| crystal | space group | case | theory | remark | result |
|---|---|---|---|---|---|
| ordered Ta$_{2}$Ge$_{0.5}$Si$_{0.5}$ | - | thin film exposing the (101) face, about 8 Å thick, with Ti for the outermost Ge | HSE12s+SOC | doubtful: this k-mesh is coarse for a metal | electron work function 3.97 eV |
| Ba2Pt3 | C2/c | neutral Pt interstitial, 30-atom cell | HSE | - | DOS near E$_{F}$ (about ±0.4 eV) 0.239 states/eV per atom |
| calcium zirconium hexafluoride (CaZrF$_{6}$) | Cmme | - | mBEEF | - | calculated width of the largest electronic gap close to E$_{F}$ 7.075 eV; calculated energy gap between occupied and unoccupied states 7.075 eV |
| ScTe$_{3}$ | - | neutral point defect $\mathrm{v_{Sc}}$ in a sheet, 32-atom cell, Sc-rich | mBEEF | doubtful: it includes the strain energy of another functional's geometry | energy of formation 4.73 eV |
| (11$\bar{2}$0) Zr$_{2}$TiVN$_{4}$ surface | R3m | 4.6 Å film | PBEsol+DMFT | - | highest long-lived on-site d-electron moment in the paramagnetic (PM) phase 0.440 μB; largest instantaneous d-electron local moment 1.795 μB; QP mass enhancement 1.241 |
| (11$\bar{2}$0) Rh$_{3}$Co$_{4}$ surface | R3m | 3.9 Å film | PBEsol+DMFT | - | calculated energy gap 0.00 eV |
| ScTl5S4 | C2/m | - | r²SCAN+rVV10 | - | lattice parameter along the a axis 17.68 Å; lattice parameter b 3.895 Å; c lattice constant 8.261 Å; density 7.340 g/cm3; avg. NN distance r$_{NN}$ 2.748 Å; β (conventional cell) 108.1 degrees |
| BaYTeSeH | Pmmm | - | r²SCAN | - | atomic volume 29.1 Å³/atom |